DFT results

DFT (LDA) gives NbMoS2Se2 (Imm2) an electronic DOS in a window of about ±0.4 eV centered on the Fermi energy of 0.389 states/eV per atom.
r2SCAN+rVV10 predicts that Hf₂Ni₃Cu₄ (C2/m, no. 12) has a formation enthalpy of -0.32 eV atom⁻¹.
DFT-PBEsol gives La₁₀Sn₄O₃ (I4/mmm, no. 139) an electronic DOS in a window of about ±0.4 eV centered on the Fermi energy of 0.866 states/eV per atom.
AM05 gives a Fe_Pt center in Li₂PtH₆ (lithium hexahydridoplatinate(IV)) (Fm3̄m, no. 225) (1 out of 8) an energy of substitution of 3.48 eV.